Calculated properties

| Crystal | Space group | Method | Result |
|---|---|---|---|
| orthorhombic ordered SrGe0.25Si0.75 | Pmm2, no. 25 | r2SCAN | ΔE_f -0.6 eV/atom |
| tetragonal SrMgNi8Sn4 | I422, no. 97 | r2SCAN | volume per atom 16 A^3/atom |
| orthorhombic Ra2PbSe3 | Immm, no. 71 | r2SCAN+rVV10 | hole mass along the b-axis 0.60 m₀; hole eff. mass (c direction) 1.6 m₀; hole effective mass along a 1.9 m₀ |
| orthorhombic InTa4Te6Se2 | Imm2, no. 44 | r2SCAN+rVV10 | electron DOS mass m_de 2.0 m₀; N_c at room temperature 7.2e+19 cm⁻³; separation between the lowest conduction band and the next one of the same spin 0.15 eV; energy offset to the CBM of the other spin channel 0.01 eV; hole eff. mass 3.7 m₀; m*_DOS,h 4.6 m₀ |
| hexagonal La3RhPdPtSn3 | P-6, no. 174 | r2SCAN | occupation n_5p per Sn atom 2.7; band center ε_5p − E_F of occupied Sn states -2.50 eV |
| orthorhombic Ge2Ta2O7 | Cmc21, no. 36 | r2SCAN | bandgap pressure coefficient α_P -35.3 meV/GPa; computed volume deformation potential of the band gap a_V 3.11 eV; computed logarithmic volume derivative of the minimum direct bandgap 0.95 eV; modulus of hydrostatic compression 87.9 GPa |
| triclinic Co4Ga | P-1, no. 2 | r2SCAN | elastic tensor component C44 56.1 GPa; elastic tensor component C55 68.9 GPa; elastic tensor component C66 91.1 GPa; elastic tensor component C14 -1.3 GPa; elastic tensor component C15 -46.8 GPa; elastic tensor component C16 9.8 GPa |
| trigonal Nb3TeICl6 | P3m1, no. 156 | r2SCAN+rVV10 shifted to the HSE06 gap | computed onset–gap separation (E_onset − E_gap) 0.00 eV; E_onset (direct absorption, α = 10/μm) 1.92 eV; absorption coefficient at 589 nm from direct transitions 4.1 per μm; ideal PCE at 0.5 μm absorber thickness (direct transitions only) 27.9 % |